First-principles data

Calculations on BaMg₂PNO₈ (P3, trigonal) with DFT (PBEsol) yield a volume of 14 Å3/atom.
With SevenNet-0 (machine-learned potential), we obtain for FeRuCo6Ni6 (Amm2) a volume of 11 Å3/atom.
Calculations on YBiS (P4/nmm) with r2SCAN meta-GGA yield a volume of 26 Å3/atom.
With DFT (PBEsol), we obtain for SrCdSbBr (C2/m) a volume of 31 Å3/atom.